{"compound": "MgGa3 intermetallic", "space_group": "Pmm2", "method": "r²SCAN", "ε′(633 nm)": -45, "imaginary part of the dielectric function at 633 nm": 23}